First-principles data

Task: estimate the r2SCAN result for Ba2MnO3 in Immm, #71 (on the lattice of Sr2MnO3).
Answer: net magnetization 0.54 Bohr magnetons per atom